Simulation summary

We ran LDA on r2SCAN+rVV10 geometries on a Pca2_1 ZrO₂ (001) slab in vacuum (6 cation layers) (P ∥ c, 1×2 lateral cell, 2 OH⁻ on the positive end and 2 H⁺ on the negative end, 1 Zr replaced by Sn per 53 Å² cell, dopants in the central layers) (remark: not checked against measurements) and found that its solution energy (taking up rutile SnO2 and giving off monoclinic ZrO2) is 0.370 eV per Sn.